We ran r2SCAN+D3(BJ)-ATM+SOC on GaAl4As3Sb2 (I-4m2) and found that its hole conductivity effective mass (directional harmonic mean) is 0.193 m_e.